{"compound": "amorphous SiO2 with 4.1 Si-CH3 per nm²", "system": "surface C atom (bonded to 2 H, and to 2 O of the adsorbate; 0.7 Å below the adsorbate-free surface's top heavy atom) beside reacted O3 (split into CH3O (with CH3 from the slab, with no bond to the surface) and O2 (on C and Si)), coverage 0.69 per nm²", "method": "r2SCAN ΔSCF on r2SCAN+rVV10 geometries", "remark": "its lab check passed, but had no case like this; one small patch, and a learned potential made the glass; other products may be lower", "C 1s core ionization energy (relative to the vacuum level of the surface with no adsorbate, calibrated using one experimental peak) [eV]": 292.85}
{"compound": "adsorbate-free Ru(0001)", "system": "C atom (in CO; bonded to O, and to Ru of the surface; one of 2 alike) of the adsorbed product of the step Co(C5H5)(CO)* → Co(C5H5)* + CO* (earlier: CoCp(CO)2 dissociates at its bond to CO), surface concentration Γ = 0.99 nm⁻²", "method": "r2SCAN ΔSCF on r2SCAN+rVV10 geometries", "remark": "its lab check passed, but had no case like this; not fully relaxed in its magnetic state; may be in another magnetic state; the product may have lower forms", "binding energy E_b of the carbon 1s level with respect to the Fermi energy after calibration to one experimental line [eV]": 285.61}